- Hf₃AlN (010)/potassium oxide (110): r2SCAN+rVV10 shortest nearest-neighbor distance across the interface 2.07 Å, interface dipole Δ 3.98 eV
- P63/mmc Hf2S(10-12) on P21/c ZrO2(11-1): r2SCAN+rVV10 shortest nearest-neighbor distance across the interface 2.07 Å, interface dipole Δ 0.170 eV
- aluminum (110)/zinc selenide (110): r2SCAN+rVV10 shortest nearest-neighbor distance across the interface 2.50 Å, interface dipole Δ -0.469 eV
- CuAl (11-2)/ScPdSb (110): r2SCAN+rVV10 shortest nearest-neighbor distance across the interface 2.49 Å, interface dipole Δ 0.472 eV